Computed values

hybrid DFT (HSE06) run on LaTlSSe [R3m], (112̄0) facet, 6.4 Å film finished: computed minimum direct band gap = 2.180 eV
r2SCAN+D3(BJ) run on Li₂TeCl₆ [P3̄1m], isolated sheet, 1 layer finished: IP = 7.59 eV
hybrid DFT (HSE06) run on Nb₄Ag₃ [P6/mmm] finished: density of states within about 0.4 eV of the Fermi energy = 0.762 states/eV per atom
r2SCAN+D3(BJ) run on CsMgAgS₂ [Cmme], neutral magnesium vacancy, 30-atom cell, from the pure elements (remark: doubtful: it includes the strain energy of another functional's geometry) finished: defect formation enthalpy ΔHf = 5.69 eV
DFT (PBEsol) run on HfSnS3Se [Imm2] finished: lowest q = 0 optical phonon frequency ν_opt (minus sign if imaginary) = 23.27 cm^-1
r2SCAN+SOC run on WSnS₂Se₂, isolated sheet finished: density of states within about 0.4 eV of the Fermi energy = 0.337 states/eV per atom
HSE12 run on Zr₃CoNi₂Al₃ [P6̄2m], (101̄0) facet, 5.9 Å film finished: electron work function = 3.47 eV
DFT (PBEsol) run on Au₅Ga₂SnPb [Cm] finished: ΔHf = -0.15 eV per atom
DFT (LDA) run on Ga₃P₂As [P6₃mc], cadmium at the gallium position (next to 1 As and 3 P), 1 in 24 (remark: doubtful) finished: total spin moment ms of the cell = 0.000 μB, maximum spin magnetic moment on a single atom = 0.000 μB
vdW-DF-cx run on AuCu₅Sn₆ [R3̄] finished: computed bandgap = 0.00 eV
HSE12 run on Zr₃NbC₂N₂ [R3̄m], (112̄0) facet, 8.1 Å film finished: computed bandgap = 0.00 eV
hybrid DFT (HSE06) run on NbPt₂ [Immm], silver at the niobium position, 1 in 9 (remark: doubtful: it includes the strain energy of another functional's geometry) finished: substitutional energy = 3.08 eV
SCAN+rVV10 run on PtPd₅As [P4/mmm], neutral palladium vacancy (11-fold site), 28-atom cell finished: density of states within about 0.4 eV of the Fermi energy = 0.777 states/eV per atom
HSE12s run on beta-Hg [I4/mmm], neutral mercury vacancy, 32-atom cell finished: density of states within about 0.4 eV of the Fermi energy = 0.210 states/eV per atom
WC run on InGeTe₃ [P2₁/m], (010) facet, 8.5 Å film finished: electron work function = 4.90 eV
optB88-vdW run on Zr₂PtGa₃ [P6₃/mmc], neutral boron at an interstitial site, 36-atom cell finished: density of states within about 0.4 eV of the Fermi energy = 0.635 states/eV per atom
PET-MAD-S 1.6 (machine-learned potential) run on PbF₃ [I4/mmm] finished: volume per atom = 23.1 Å3/atom
DFT (r2SCAN) run on In₇Ag [P6̄m2] (remark: doubtful: the k-mesh, or the interpolation on it, may be too coarse) finished: unit-cell parameter a = 6.643 Å, cell parameter along the c axis = 5.261 Å
PET-MAD-S 1.6 (machine-learned potential) run on Cd₅SSe₂Te₂ [Cm] finished: volume per atom = 30.5 Å3/atom
DFT (r2SCAN) run on Sc₂Pt₄AlGe [Amm2], (010) facet, 8.8 Å film finished: surface energy σ = 1.75 J m-2
DFT (r2SCAN) run on Co2WSi3 [P-4m2] finished: unit-cell parameter a = 3.846 Å, cell parameter along the c axis = 5.433 Å
WC run on Cu2ZnGeTe4 [I-42m], As substituting for Zn, 1 in 4 finished: computed ε(lowest unoccupied) − ε(highest occupied) = 0.000 eV
DFT (PBEsol) run on Hf₅Ti₂C₇ [P1̄], tantalum at the hafnium position (site 3 of 3), 1 in 10 finished: substitutional energy = 0.18 eV
BLYP run on stannite Cu₂HgSnTe₄ finished: computed max. energy gap near EF = 0.216 eV, computed ε(lowest unoccupied) − ε(highest occupied) = 0.000 eV
DFT (PBEsol) run on Pd₂AuSn₄ [C2/m], (110) facet, 11.2 Å film finished: electron work function = 4.41 eV
DFT (PBEsol) run on Ti₂CoZn [P4/mmm], (110) facet, 10.6 Å film finished: computed bandgap = 0.00 eV
DFT (LDA) run on NiCu [C2/m], (001) facet, 7.7 Å film (remark: doubtful: it includes the strain energy of another functional's geometry) finished: surface energy σ = 2.97 J m-2
MACE-MPA-0+D3(BJ) (machine-learned potential) run on In₄P₃Sb [Amm2], arsenic at the antimony position, 1 in 4 finished: substitutional energy = -0.44 eV
hybrid DFT (HSE06) run on Au₄Ag₃In₂ [C2/m] finished: computed bandgap = 0.00 eV
PET-OMat-S (machine-learned potential) run on Sc₃HfC₂Sb₂ [P3m1], lutetium at the scandium position (site 2 of 3), 1 in 12 finished: substitutional energy = 0.19 eV
r2SCAN+D3(BJ) run on TiV₃O₆ [R3m], neutral titanium antisite on the vanadium site (site 3 of 3), 30-atom cell, from the pure elements (remark: doubtful: it includes the strain energy of another functional's geometry) finished: defect formation enthalpy ΔHf = -1.39 eV
hybrid DFT (HSE06) run on Sn3Si3N8 [C2], neutral N vacancy (site 1 of 4), 28-atom cell finished: computed max. energy gap near EF = 1.263 eV, computed ε(lowest unoccupied) − ε(highest occupied) = 0.829 eV, total spin moment ms of the cell = 1 μB, maximum spin magnetic moment on a single atom = 0.146 μB